First-principles data

formula & symmetry & system & functional & result \\
\hline
tetragonal TlNi₂S₂(101) & I4/mmm, No. 139 & film thickness 3.6 Å & r²SCAN & electron work function 4.6 eV \\
cubic PtAg₃ & Pm3̄m, No. 221 & - & GGA-PBE & mean magnitude of the group velocity on the Fermi surface 8.454 10⁵ m/s \\
orthorhombic YKOS & Pmm2, No. 25 & neutral potassium vacancy, 32-atom supercell & vdW-DF-cx & net spin magnetization integrated over the cell 1 μ_B; largest atomic spin magnetic moment 0.409 μ_B \\
hcp elemental ruthenium(0001) & - & film thickness 17.2 Å & LDA & density of electronic states g(E) within roughly 0.2 eV on either side of the Fermi level 1.015 states/eV per atom \\